Q: What does r²SCAN give for YSc3Ga4 in P4/mmm?
A: The number of electrons in occupied 4p states per Ga atom is 2.3 and the occupied Ga 4p band centre relative to E_F is -2.64 eV.

Q: What does r²SCAN give for Sc6RhGa5 in Cmmm?
A: The number of electrons in occupied 4p states per Ga atom is 2.4 and the occupied Ga 4p band centre relative to E_F is -2.76 eV.